DFT results

## 3C-SiC in F-43m, Cu on Si's site, net spin 3 μB at charge 0 and 2 μB at charge -1
DD-r2SCAN results
remark: the spin is unsure; the carrier changes its orbital on the way; such barriers missed their lab check, and real ones can be far lower
nonradiative electron capture barrier in the Marcus approximation, charge state 0 before capture: 0.62 eV
hole capture barrier from Marcus theory (initial charge state -1): 1.46 eV